First-principles data

Crystal  Case  Functional  Remark  Height of B above the clean surface's top atoms [Å]  Displacement of B from the lattice site [Å]  Distance from B to the nearest Si [Å]  Distance from B to the nearest Ti [Å]  Bader charge of B [e]  Largest displacement of a host atom [Å]
B in place of one Si atom 0.5 Å below the Si/Ti-terminated C54-TiSi2(131) surface  axes a < b < c  rev-vdW-DF2  a host atom moved far off its site  -0.97  0.62  2.04  2.38  -1.32  1.46